hybrid DFT (HSE06) gives CuAg3Zn2Si2S8 (#1) a ΔE_mix vs. Pmn21 Cu2ZnSiS4 and Pmn21 Ag2ZnSiS4 of 9.136 meV atom⁻¹.